HSE06-D3(BJ) on r²SCAN+rVV10 geometries run on parallel bilayer of WSi2N4 on MoSi2N4 in AbBcBbA BcCaCcB stacking, stacking listed bottom to top, anions in uppercase, layers strained to a common in-plane lattice constant (remark: not checked against measurements) finished: electrostatic potential offset between vacuum plateaus (top minus bottom) = 127.7 mV
HSE06-D3(BJ) on r²SCAN+rVV10 geometries run on bilayer of MoSSe (Se-Mo-S from the bottom) on WSe2 midway between AbA BcB and AbA CaC stacking, stacking listed bottom to top, anions in uppercase, layers strained to a common in-plane lattice constant (remark: not checked against measurements) finished: electrostatic potential offset between vacuum plateaus (top minus bottom) = -791.9 mV
optB86b-vdW run on a parallel bilayer of BN in Ab Bc stacking, at -4% biaxial strain, sites lettered from the bottom, anions in capitals (remark: not checked against measurements) finished: electrostatic potential offset between vacuum plateaus (top minus bottom) = 114.5 mV, interlayer shear mode of rigid layers = 33.8 cm^-1, interlayer breathing mode frequency in the rigid-layer approximation = 88.2 cm^-1, change in average atomic-site electrostatic potential from the bottom layer to the top layer = 111.2 mV
rev-vdW-DF2 run on 2L α-In2Se3 (AcBbA/BcCaB, tetrahedral sides inward), compressive normal stress of 8 GPa across the layers, letters run bottom to top, capital letters denote anions (remark: not checked against measurements; a layer's own planes slip at some shifts, so it may keep its form only by symmetry; the stacking is a saddle in r2SCAN+rVV10 once the layers' own planes may shear) finished: electrostatic potential offset between vacuum plateaus (top minus bottom) = -9.6 mV, interlayer shear mode of rigid layers = 28.6 cm^-1, interlayer breathing mode frequency in the rigid-layer approximation = 47.6 cm^-1, change in average atomic-site electrostatic potential from the bottom layer to the top layer = -1.4 mV
rev-vdW-DF2 run on polar AbA BcB configuration of parallel bilayer MoS2, biaxially strained by -1%, stacking written from the bottom layer up, anion sites capitalized (remark: not checked against measurements) finished: electrostatic potential offset between vacuum plateaus (top minus bottom) = -59.3 mV, interlayer shear mode of rigid layers = 22.3 cm^-1, interlayer breathing mode frequency in the rigid-layer approximation = 36.7 cm^-1, valence band splitting at the K point (top two bands) = 64 meV, change in average atomic-site electrostatic potential from the bottom layer to the top layer = -57.0 mV
rev-vdW-DF2 run on AbbA BccB-stacked parallel InSe bilayer, biaxially strained by -4%, stacking written from the bottom layer up, anion sites capitalized (remark: not checked against measurements) finished: electrostatic potential offset between vacuum plateaus (top minus bottom) = -17.0 mV, interlayer shear mode of rigid layers = 11.8 cm^-1, interlayer breathing mode frequency in the rigid-layer approximation = 22.7 cm^-1, change in average atomic-site electrostatic potential from the bottom layer to the top layer = -16.4 mV
optB86b-vdW run on a parallel bilayer of SnS2 on HfS2 in AbC CaB stacking, sites lettered from the bottom, anions in capitals, strained to a common lattice (remark: not checked against measurements) finished: electrostatic potential offset between vacuum plateaus (top minus bottom) = 90.4 mV
HSE06-D3(BJ) on r²SCAN+rVV10 geometries run on bilayer of MoSSe (S-Mo-Se from the bottom) on MoSe2 in AbA AcA stacking, stacking listed bottom to top, anions in uppercase, layers strained to a common in-plane lattice constant (remark: not checked against measurements) finished: electrostatic potential offset between vacuum plateaus (top minus bottom) = 742.4 mV
rev-vdW-DF2 run on polar AbA BcB configuration of parallel bilayer WS2, compressive normal stress of 4 GPa across the layers, letters run bottom to top, capital letters denote anions (remark: not checked against measurements) finished: electrostatic potential offset between vacuum plateaus (top minus bottom) = -113.4 mV, interlayer shear mode of rigid layers = 27.4 cm^-1, interlayer breathing mode frequency in the rigid-layer approximation = 47.2 cm^-1, valence band splitting at the K point (top two bands) = 133 meV, change in average atomic-site electrostatic potential from the bottom layer to the top layer = -111.6 mV
HSE06-D3(BJ) on r²SCAN+rVV10 geometries run on a stack of MoSe2, MoSe2 and WSe2 (bottom to top) in AbA BcB CbC stacking, sites lettered from the bottom, anions in capitals, strained to a common lattice (remark: not checked against measurements) finished: electrostatic potential offset between vacuum plateaus (top minus bottom) = -19.9 mV, 2D sheet polarization normal to the plane (positive toward the top) = -0.176 pC/m
HSE06-D3(BJ) on r²SCAN+rVV10 geometries run on a stack of MoS2, WS2 and WS2 (bottom to top) in AbA BcB CaC stacking, sites lettered from the bottom, anions in capitals, strained to a common lattice (remark: not checked against measurements) finished: electrostatic potential offset between vacuum plateaus (top minus bottom) = -73.5 mV, 2D sheet polarization normal to the plane (positive toward the top) = -0.651 pC/m
optB86b-vdW run on parallel heterobilayer of SnS2 on GaS with AbbA CaB stacking, stacking listed bottom to top, anions in uppercase, layers strained to a common in-plane lattice constant (remark: not checked against measurements) finished: electrostatic potential offset between vacuum plateaus (top minus bottom) = -7.5 mV, interlayer shear mode of rigid layers = 16.9 cm^-1, interlayer breathing mode frequency in the rigid-layer approximation = 30.8 cm^-1
HSE06-D3(BJ) on r²SCAN+rVV10 geometries run on stack of α-In2Se3-type Ga2Se3 (fourfold side up), α-In2Se3-type Ga2Se3 (fourfold side up) and α-In2Se3-type Ga2Se3 (fourfold side down) (bottom to top) in AcBbA BaCcB CaAbC stacking, stacking listed bottom to top, anions in uppercase (remark: not checked against measurements) finished: electrostatic potential offset between vacuum plateaus (top minus bottom) = 1279.5 mV, 2D sheet polarization normal to the plane (positive toward the top) = 11.329 pC/m
optB86b-vdW run on antiparallel bilayer of MgCl2 on H-MoTe2 in AbA CbA stacking, stacking listed bottom to top, anions in uppercase, layers strained to a common in-plane lattice constant (remark: not checked against measurements) finished: electrostatic potential offset between vacuum plateaus (top minus bottom) = 187.7 mV, interlayer shear mode of rigid layers = 14.3 cm^-1, interlayer breathing mode frequency in the rigid-layer approximation = 33.3 cm^-1
optB86b-vdW run on a parallel bilayer of PtS2 on GaS in AbbA CaB stacking, sites lettered from the bottom, anions in capitals, strained to a common lattice (remark: not checked against measurements) finished: electrostatic potential offset between vacuum plateaus (top minus bottom) = -101.8 mV, interlayer shear mode of rigid layers = 17.0 cm^-1, interlayer breathing mode frequency in the rigid-layer approximation = 30.0 cm^-1
rev-vdW-DF2 run on polar AbA BcB configuration of parallel bilayer WSe2, biaxially strained by -1%, stacking written from the bottom layer up, anion sites capitalized (remark: not checked against measurements) finished: electrostatic potential offset between vacuum plateaus (top minus bottom) = -49.3 mV, interlayer shear mode of rigid layers = 14.7 cm^-1, interlayer breathing mode frequency in the rigid-layer approximation = 25.3 cm^-1, valence band splitting at the K point (top two bands) = 57 meV, change in average atomic-site electrostatic potential from the bottom layer to the top layer = -47.1 mV
optB86b-vdW run on antiparallel bilayer ZrSe2 with AbC AcB stacking, compressive normal stress of 2 GPa across the layers, letters run bottom to top, capital letters denote anions (remark: not checked against measurements) finished: electrostatic potential offset between vacuum plateaus (top minus bottom) = 104.0 mV, interlayer shear mode of rigid layers = 18.5 cm^-1, interlayer breathing mode frequency in the rigid-layer approximation = 44.4 cm^-1, change in average atomic-site electrostatic potential from the bottom layer to the top layer = 85.8 mV
HSE06-D3(BJ) on r²SCAN+rVV10 geometries run on antiparallel bilayer of CdI2-type ZnCl2 on H-MoTe2 in AbA AcB stacking, stacking listed bottom to top, anions in uppercase, layers strained to a common in-plane lattice constant (remark: not checked against measurements) finished: electrostatic potential offset between vacuum plateaus (top minus bottom) = 73.4 mV
HSE06-D3(BJ) on r²SCAN+rVV10 geometries run on a bilayer of H-WSTe (S-W-Te from the bottom) on MoSe2 in AbA BcB stacking, sites lettered from the bottom, anions in capitals, strained to a common lattice (remark: not checked against measurements) finished: electrostatic potential offset between vacuum plateaus (top minus bottom) = 1431.6 mV
HSE06-D3(BJ) on r²SCAN+rVV10 geometries run on bilayer of MoSSe (S-Mo-Se from the bottom) in AbA CaC stacking, stacking listed bottom to top, anions in uppercase (remark: not checked against measurements) finished: electrostatic potential offset between vacuum plateaus (top minus bottom) = 1542.5 mV
optB86b-vdW run on parallel bilayer of GaSe-type AlS on H-MoTe2 midway between AbA BccB and AbA CaaC stacking, stacking listed bottom to top, anions in uppercase, layers strained to a common in-plane lattice constant (remark: not checked against measurements) finished: electrostatic potential offset between vacuum plateaus (top minus bottom) = 48.1 mV
rev-vdW-DF2 run on antiparallel bilayer of PtS2 on HfS2 in AbC CbA stacking, stacking listed bottom to top, anions in uppercase, layers strained to a common in-plane lattice constant (remark: not checked against measurements) finished: electrostatic potential offset between vacuum plateaus (top minus bottom) = 118.9 mV
optB86b-vdW run on parallel bilayer of ZrS2 on H-MoTe2 in AbA CaB stacking, stacking listed bottom to top, anions in uppercase, layers strained to a common in-plane lattice constant (remark: not checked against measurements; rough, as the gap is nearly or fully closed) finished: electrostatic potential offset between vacuum plateaus (top minus bottom) = -430.1 mV, interlayer shear mode of rigid layers = 10.8 cm^-1, interlayer breathing mode frequency in the rigid-layer approximation = 32.1 cm^-1
optB86b-vdW run on antiparallel bilayer of HfS2 on H-MoTe2 in AbA CbA stacking, stacking listed bottom to top, anions in uppercase, layers strained to a common in-plane lattice constant (remark: not checked against measurements; rough, as the gap is nearly or fully closed) finished: electrostatic potential offset between vacuum plateaus (top minus bottom) = -324.4 mV, interlayer shear mode of rigid layers = 15.9 cm^-1, interlayer breathing mode frequency in the rigid-layer approximation = 28.7 cm^-1
optB86b-vdW run on parallel bilayer of HfSe2 on GaSe in AbbA AbC stacking, stacking listed bottom to top, anions in uppercase, layers strained to a common in-plane lattice constant (remark: not checked against measurements) finished: electrostatic potential offset between vacuum plateaus (top minus bottom) = -127.1 mV
optB86b-vdW run on bilayer of WSSe (Se-W-S from the bottom) on WSe2 midway between AbA BaB and AbA CbC stacking, stacking listed bottom to top, anions in uppercase, layers strained to a common in-plane lattice constant (remark: not checked against measurements) finished: electrostatic potential offset between vacuum plateaus (top minus bottom) = -712.6 mV
HSE06-D3(BJ) on r²SCAN+rVV10 geometries run on antiparallel PtSe2/SnS2 heterobilayer with AbC BaC stacking (PtSe2 on top), stacking listed bottom to top, anions in uppercase, layers strained to a common in-plane lattice constant (remark: not checked against measurements) finished: electrostatic potential offset between vacuum plateaus (top minus bottom) = -113.1 mV
optB86b-vdW run on antiparallel bilayer HfSe2 with AbC AcB stacking, biaxially strained by +2%, stacking written from the bottom layer up, anion sites capitalized (remark: not checked against measurements) finished: electrostatic potential offset between vacuum plateaus (top minus bottom) = 63.5 mV, interlayer shear mode of rigid layers = 11.7 cm^-1, interlayer breathing mode frequency in the rigid-layer approximation = 26.6 cm^-1, change in average atomic-site electrostatic potential from the bottom layer to the top layer = 53.3 mV
HSE06-D3(BJ) on r²SCAN+rVV10 geometries run on parallel bilayer of SnS2 on H-MoTe2 in AbA AbC stacking, stacking listed bottom to top, anions in uppercase, layers strained to a common in-plane lattice constant (remark: not checked against measurements) finished: electrostatic potential offset between vacuum plateaus (top minus bottom) = 6.0 mV
optB86b-vdW run on parallel heterobilayer of CdBr2 on InSe with AbbA CaB stacking, stacking listed bottom to top, anions in uppercase, layers strained to a common in-plane lattice constant (remark: not checked against measurements) finished: electrostatic potential offset between vacuum plateaus (top minus bottom) = 77.7 mV, interlayer shear mode of rigid layers = 13.3 cm^-1, interlayer breathing mode frequency in the rigid-layer approximation = 24.4 cm^-1
optB86b-vdW run on α-In2Se3-type In2S3 bilayer with AbBcA BaCcB stacking and the fourfold-coordinated cations of both layers away from the interface, stacking listed bottom to top, anions in uppercase (remark: not checked against measurements; a layer's own planes slip at some shifts, so it may keep its form only by symmetry) finished: electrostatic potential offset between vacuum plateaus (top minus bottom) = 9.1 mV, interlayer shear mode of rigid layers = 15.6 cm^-1, interlayer breathing mode frequency in the rigid-layer approximation = 26.0 cm^-1, change in average atomic-site electrostatic potential from the bottom layer to the top layer = 8.9 mV
optB86b-vdW run on WSe2 (bottom)/H-WSTe (top) bilayer with AbA BaB stacking and Te-W-S planes in ascending order, stacking listed bottom to top, anions in uppercase, layers strained to a common in-plane lattice constant (remark: not checked against measurements) finished: electrostatic potential offset between vacuum plateaus (top minus bottom) = -1308.0 mV, interlayer shear mode of rigid layers = 17.1 cm^-1, interlayer breathing mode frequency in the rigid-layer approximation = 26.4 cm^-1